| crystal | space group | system | theory | volume per atom [Å^3/atom] |
|---|---|---|---|---|
| La2AsTe | P63/mmc | - | HSE06 | 31.9 |
| α-ThSi2-type lanthanum disilicide | - | - | HSE06 | 21.6 |
| NbWS2Se2 | P-3m1 | - | r2SCAN+D3(BJ)-ATM | 20.2 |
| Fe$_{7}$Co$_{2}$Al$_{3}$ | Immm | ordered, space group Immm, 33% unlike pairs | PET-OMat-S (machine-learned potential) | 11.6 |
| Mg$_{4}$PbP$_{2}$Bi$_{2}$ | P4/mmm | - | PET-OMat-S (machine-learned potential) | 28.7 |
| CoCu$_{3}$Sn$_{4}$ | P-3m1 | - | PBEsol | 17.7 |
| In$_{3}$Al$_{2}$N$_{2}$P$_{3}$ | R3m | biaxial ε$_{∥}$ = -2%, (0001) plane | PBEsol | 18.6 |
| Na$_{2}$CuSbS$_{4}$ | Amm2 | biaxial ε$_{∥}$ = -1.5%, (001) plane | r2SCAN | 24.8 |